DFT results

DFT (r2SCAN) run on Ba3MgO (Pm-3m, No. 221) finished: ΔH_f = -1.12 eV atom⁻¹
r2SCAN+rVV10 run on Nb3Si2 (P4/mbm, No. 127) finished: ΔH_f = -0.72 eV atom⁻¹
DFT (r2SCAN) run on TaNbO5 (Pnma, No. 62) finished: ΔH_f = -2.90 eV atom⁻¹
DFT (r2SCAN) run on CaCoSi2 (Cmcm, No. 63) finished: ΔH_f = -0.48 eV atom⁻¹